DFT results

We ran PET-OMat-S (machine-learned potential) on Ti₂Ta₂Pt₄Al₅Cu₃ [Fmm2] and found that its bulk elastic modulus is 156 GPa.